Calculated properties

WC predicts that Fe3Pt2Pd in P4/mmm (spins up-up-down) has a magnetic moment of 0.5 μB per atom.
r2SCAN gives Zn$_6$S$_2$Te$_3$Se in P1 a volume of 24 Å³ per atom.